CoNiAl [#156] by r2SCAN (remark: doubtful) => bulk modulus B 157 GPa
SrCoCuZn [#160], with the lattice vectors of SrPdCuZn by PET-OMat-S (machine-learned potential) => bulk modulus B 33 GPa
V4Pt5Pd [#123] by PET-MAD-S 1.6 (machine-learned potential) => bulk modulus B 224 GPa
Zr4PbSiN2 [#10], with the lattice vectors of Ti4PbSiN2 by PBEsol => bulk modulus B 325 GPa
Ni3AgCuGa3 [#25] by SevenNet-0 (machine-learned potential) => bulk modulus B 122 GPa
Re3Fe3Ga2 [#47] by MACE-MPA-0 (machine-learned potential) => bulk modulus B 215 GPa
Fe6Cu3PdIr2 [#123] by PET-OMat-S (machine-learned potential) => bulk modulus B 155 GPa
CuSnGeO5 [C2/c] by SevenNet-l3i5 (machine-learned potential) => bulk modulus B 98 GPa
LiZrPdGa [#215] by MACE-MPA-0 (machine-learned potential) => bulk modulus B 91 GPa
BaGa2GeO6 [#148] by SevenNet-l3i5 (machine-learned potential) => bulk modulus B 100 GPa
SnGa4O7 [#7] by MACE-MPA-0+D3(BJ) (machine-learned potential) => bulk modulus B 46 GPa
Ca2MgRh2 [Immm] by HSE06 => bulk modulus B 67 GPa